{"formula": "Sn3P4", "sg": "R-3m", "case": "(11-20) surface, 8.2 Å film", "xc": "r²SCAN+D3(BJ)-ATM", "E_surf [J m-2]": 0.61}
{"formula": "α-CaB2H8", "sg": "Fddd", "case": "neutral B vacancy, 44-atom cell", "xc": "r²SCAN", "net spin magnetization integrated over the cell [Bohr magnetons]": 0.999, "largest on-site spin moment [Bohr magnetons]": 0.070}